{"formula": "TlBa2OsO6", "sg": "C2/m", "xc": "hybrid DFT (HSE06)", "calculated energy band gap [eV]": 1.06}
{"formula": "Rb3NpPu3Te8", "sg": "R-3m", "xc": "r²SCAN+rVV10", "Pu 5f electron count per atom (filled states)": 5.3, "occupied Pu 5f band center relative to the valence band maximum [eV]": -0.58, "Te 5s electron count per atom (filled states)": 1.7, "occupied Te 5s band center relative to the valence band maximum [eV]": -10.10, "Te 5p electron count per atom (filled states)": 4.5, "occupied Te 5p band center relative to the valence band maximum [eV]": -1.72}
{"formula": "Y3Pd3Al", "sg": "Cmcm", "xc": "DFT (r2SCAN)", "average Bader volume of Y [Å3]": 16.7, "average Bader volume of Pd [Å3]": 28.6, "average Bader volume of Al [Å3]": 15.2}
{"formula": "C13H22O3", "sg": "P21", "xc": "hybrid DFT (HSE06)", "calculated energy band gap [eV]": 6.36}
{"formula": "W6Mo2Cr", "sg": "Fmmm", "xc": "DFT (r2SCAN)", "ΔE_f [eV per atom]": 0.07}
{"formula": "Rb3Pm2TmSe6", "sg": "C2/m", "xc": "r²SCAN+rVV10", "ΔE_f [eV per atom]": -2.02}
{"formula": "RbAgPuSe2S", "sg": "P21/m", "xc": "r²SCAN+rVV10", "magnetic moment per atom [μ_B/atom]": 0.00}
{"formula": "Ca2LaPd", "sg": "Cmcm", "xc": "DFT (r2SCAN)", "stiffness matrix element C11 [GPa]": 54.8, "stiffness matrix element C12 [GPa]": 21.4, "stiffness matrix element C13 [GPa]": 19.8, "stiffness matrix element C22 [GPa]": 40.3, "stiffness matrix element C23 [GPa]": 14.9, "stiffness matrix element C33 [GPa]": 39.9}
{"formula": "Ta6MnIn", "sg": "Pm-3", "xc": "DFT (r2SCAN)", "DOS(E_F) [per eV per atom]": 0.62}
{"formula": "Y4Pd2InGe4", "sg": "C2/m", "xc": "DFT (r2SCAN)", "remark": "metallic, and in good metals electrons carry most of the heat", "K/G": 1.73, "speed of longitudinal sound waves [km/s]": 4.89, "v_t [km/s]": 2.79, "average elastic wave velocity v_m [km/s]": 3.10, "Debye temperature T_D [K]": 336, "minimum lattice thermal conductivity κ_min [W/(m·K)]": 0.77}
{"formula": "La2ScIr4Ge3", "sg": "P-4m2", "xc": "DFT (r2SCAN)", "R at λ = 450 nm [%]": 46, "R at λ = 550 nm [%]": 44, "R at λ = 633 nm [%]": 41, "R at λ = 650 nm [%]": 40}
{"formula": "La3BiTe2", "sg": "Cmmm", "xc": "r²SCAN+rVV10", "real permittivity ε′ at 633 nm": 5.3, "imaginary part of the dielectric constant at a wavelength of 633 nm": 5.9}
{"formula": "Ba2Ag2TeSF2", "sg": "P4mm", "xc": "DFT (r2SCAN)", "average Bader volume of Ag [Å3]": 20.4, "average Bader volume of Ba [Å3]": 24.9, "average Bader volume of Te [Å3]": 37.1, "average Bader volume of S [Å3]": 27.4, "average Bader volume of F [Å3]": 15.0}
{"formula": "LiCdPO4", "sg": "Pna21", "xc": "DFT (r2SCAN)", "average Bader volume of Li [Å3]": 3.2, "average Bader volume of Cd [Å3]": 14.7, "average Bader volume of P [Å3]": 2.8, "average Bader volume of O [Å3]": 15.1}
{"formula": "YbBO2(OH)", "sg": "P21/c", "xc": "DFT (r2SCAN)", "α_s (opaque sample) [%]": 87, "visible light transmission (VLT) through a 10 nm film [%]": 82, "width of the photon-energy range with hyperbolic dispersion [eV]": 0.00, "⟨ε_2^inter⟩ (800–2500 nm)": 0.95}
{"formula": "Cu2ZnMnS4", "sg": "I-42m", "xc": "DFT (r2SCAN)", "ρλ figure of merit along the worst transport axis [×10⁻¹⁶ Ω m²]": 34.6, "spin polarisation of the current [%]": 100}
{"formula": "La4SnAsTe2", "sg": "P2/m", "xc": "r²SCAN+rVV10", "stiffness matrix element C46 [GPa]": 20.6}
{"formula": "CuAu5", "sg": "C2/m", "xc": "DFT (r2SCAN)", "interband ε_2 at 0.5 eV": 39, "interband ε_2 at 0.75 eV": 9.4, "interband ε_2 at 1 eV": 3.9, "interband ε_2 at 1.25 eV": 2.0, "interband ε_2 at 1.5 eV": 1.2, "interband ε_2 at 2 eV": 4.2}
{"formula": "LiCaUF8", "sg": "I-4", "xc": "r²SCAN+U", "electron density-of-states effective mass [m_e]": 25, "effective DOS N_c (T = 300 K) [per cm³]": 3.2e+21, "separation between the lowest conduction band and the next one of the same spin [eV]": 0.05, "energy of the opposite-spin conduction band minimum above the CBM [eV]": 0.67, "hole density-of-states effective mass [m_e]": 25, "VB effective density of states at room temperature [per cm³]": 3e+21}
{"formula": "CsCm(SeO4)2", "sg": "P-3", "xc": "DFT (r2SCAN)", "average net Bader charge per Cs atom [e]": 0.92, "mean net atomic charge of curium from Bader analysis [e]": 2.30, "average net Bader charge per Se atom [e]": 3.00, "average net Bader charge per O atom [e]": -1.15}
{"formula": "Pt5Zn2Al", "sg": "Pbam", "xc": "DFT (r2SCAN)", "zinc electric field gradient (V_zz) [×10²¹ V/m²]": 1.70, "Zn quadrupolar asymmetry parameter η_Q": 0.08, "magnitude of e²qQ/h at the Zn site [MHz]": 5.02, "highest nuclear quadrupole resonance frequency of zinc [MHz]": 1.50, "aluminum electric field gradient (V_zz) [×10²¹ V/m²]": 1.98, "Al quadrupolar asymmetry parameter η_Q": 0.44}
{"formula": "C17H17BrO3", "sg": "P-1", "xc": "r²SCAN+rVV10", "energy separation between the two highest valence bands [eV]": 0.07}
{"formula": "Zr4TiIn5", "sg": "P4/mmm", "xc": "DFT (r2SCAN)", "titanium electric field gradient (V_zz) [×10²¹ V/m²]": -0.09, "Ti quadrupolar asymmetry parameter η_Q": 0.00, "magnitude of e²qQ/h at the Ti site [MHz]": 0.566, "highest nuclear quadrupole resonance frequency of titanium [MHz]": 0.121}
{"formula": "CuScSnTeSe2", "sg": "Cmcm", "xc": "DFT (r2SCAN)", "selenium electric field gradient (V_zz) [×10²¹ V/m²]": 6.82, "Se quadrupolar asymmetry parameter η_Q": 0.79}
{"formula": "Ta3Co", "sg": "Pm-3n", "xc": "DFT (r2SCAN)", "unscreened Drude ħω_p [eV]": 3.07, "lowest-energy plasmon [eV]": 21.30, "quasi-static Q_LSPR (−ε_1/ε_2) at 633 nm": 0.15, "α_s (opaque sample) [%]": 32, "visible light transmission (VLT) through a 10 nm film [%]": 10, "⟨ε_2^inter⟩ (800–2500 nm)": 66}
{"formula": "As4Te3", "sg": "R-3m", "xc": "r²SCAN+rVV10", "quasi-static Q_LSPR (−ε_1/ε_2) at 633 nm": 0.13, "α_s (opaque sample) [%]": 28, "visible light transmission (VLT) through a 10 nm film [%]": 6, "width of the photon-energy range with hyperbolic dispersion [eV]": 0.00, "⟨ε_2^inter⟩ (800–2500 nm)": 59}
{"formula": "BaCaMg2Sn2", "sg": "P-3m1", "xc": "DFT (r2SCAN)", "Ba 5p electron count per atom (filled states)": 6.0, "centroid of the occupied Ba 5p PDOS (E_F = 0) [eV]": -14.09, "Sn 5s electron count per atom (filled states)": 1.7, "centroid of the occupied Sn 5s PDOS (E_F = 0) [eV]": -7.36, "Sn 5p electron count per atom (filled states)": 4.5, "centroid of the occupied Sn 5p PDOS (E_F = 0) [eV]": -1.89}
{"formula": "Sr2AgZn4Si3", "sg": "P-4m2", "xc": "DFT (r2SCAN)", "strontium electric field gradient (V_zz) [×10²¹ V/m²]": -2.69, "Sr quadrupolar asymmetry parameter η_Q": 0.91, "magnitude of e²qQ/h at the Sr site [MHz]": 19.8, "highest nuclear quadrupole resonance frequency of strontium [MHz]": 3.07, "silver electric field gradient (V_zz) [×10²¹ V/m²]": -1.80, "Ag quadrupolar asymmetry parameter η_Q": 0.00}
{"formula": "Ca3Mg2In", "sg": "Cmmm", "xc": "DFT (r2SCAN)", "unscreened Drude ħω_p [eV]": 5.11, "lowest of the three principal unscreened plasma energies [eV]": 4.79, "lowest-energy plasmon [eV]": 9.72, "quasi-static Q_LSPR (−ε_1/ε_2) at 633 nm": 0.36, "α_s (opaque sample) [%]": 34, "visible light transmission (VLT) through a 10 nm film [%]": 32}
{"formula": "Ca2PdN", "sg": "Cmcm", "xc": "DFT (r2SCAN)", "plasma energy ħω_p [eV]": 2.85, "square root of the mean-square Fermi velocity [×10⁵ m/s]": 5.68, "bulk resistivity × electron mean free path [×10⁻¹⁶ Ω m²]": 36.2, "lowest plasma frequency ω_p [eV]": 0.90, "ω_p,max [eV]": 3.67, "ρ_0λ along the best axis [×10⁻¹⁶ Ω m²]": 23.4}
{"formula": "Pd2HfGa", "sg": "P63/mmc", "xc": "DFT (r2SCAN)", "Ga 4p electron count per atom (filled states)": 2.4, "centroid of the occupied Ga 4p PDOS (E_F = 0) [eV]": -3.12}
{"formula": "NiRhAs4", "sg": "P21/c", "xc": "DFT (r2SCAN)", "lightness in the CIE L*a*b* color space": 80, "CIELAB a*": 0.00, "CIELAB b* (+ yellow, − blue)": -1, "C*": 1}